Calculated properties

| crystal | system | functional | remark | forward barrier from the adsorbed state [eV] | transition state energy ETS referenced to the non-interacting reactants [eV] | reverse activation energy relative to the adsorbed products [eV] |
|---|---|---|---|---|---|---|
| hydroxylated α-Al2O3(0001) surface with 15.3 nm⁻² of bridging OH | reaction O-AlH2(NMe3)* + H2O → O-AlH(OH)(NMe3)* + H2 (co-reactant's ligand exchange; following O-H* + AlH3(NMe3) → O-AlH2(NMe3)* + H2; the grafted Al is bonded to one O and one OH of the surface), slab area 1.37 nm² per cell | r2SCAN+rVV10 | this method missed its lab check on barriers | 0.43 | -0.28 | 1.13 |